Q: What does r²SCAN+rVV10 give for defect chalcopyrite CdGa2Te4?
A: The formation energy is -0.44 eV/atom.

Task: estimate the r²SCAN result for ZrCoSiH (space group P4/nmm, #129).
Answer: formation energy -0.71 eV/atom

Task: estimate the r²SCAN+rVV10 result for double perovskite Ba2ScTaO6.
Answer: formation energy -3.58 eV/atom

Q: What does r²SCAN+rVV10 give for Cd4SeS3 (space group P-43m, #215)?
A: The formation energy is -0.77 eV/atom.

Q: What does r²SCAN give for Ni12CuGe3 (space group P4/mmm, #123)?
A: The formation energy is -0.16 eV/atom.

Task: estimate the r²SCAN result for La6CoPd2 (space group P-62m, #189).
Answer: formation energy -0.31 eV/atom

Q: What does r²SCAN+rVV10 give for AgCrP2Se6 (space group C2, #5)?
A: The formation energy is -0.35 eV/atom.

Q: What does r²SCAN give for Zr2CBi (space group P6_3/mmc, #194) (spin-restricted)?
A: The formation energy is -0.76 eV/atom.